tetragonal Ag2Cu5 (space group I4/mmm), Immm starting geometry by BEEF-vdW (remark: doubtful: it includes the strain energy of another functional's geometry) -> structural energy difference relative to the I4/mmm form 0.64 meV/atom